PBEsol run on barium zirconium titanium oxide Ba₂ZrTiO₆ (space group P4/mmm, No. 123), +1.6% uniaxial strain along [110] finished: strain energy = 2.590 meV per atom, uniaxial normal stress (compression negative) = 4.001 GPa